monoclinic HfO2 (space group P21/c), B on Hf's site, charge +1, spin 1, about C1 symmetry, nucleus: O with 3 Hf at 2.08 to 2.18 Å and 1 O at 2.19 Å, 4.69 Å from the atom with the most spin by r2SCAN on HSE06 geometries (remark: a lower, rearranged state exists) -> ¹⁷O quadrupolar coupling constant C_Q -5.40 MHz, Voronoi atomic spin population ρ 0.314 electrons
alpha-quartz SiO2 (space group P3221), C on Si's site next to N on O's site, charge 0, spin 1/2, about C1 symmetry, nucleus: O with 2 Si at 1.61 Å, 2.74 Å from the atom with the most spin by r2SCAN on HSE06 geometries -> ¹⁷O quadrupolar coupling constant C_Q -5.17 MHz, Voronoi atomic spin population ρ 0.031 electrons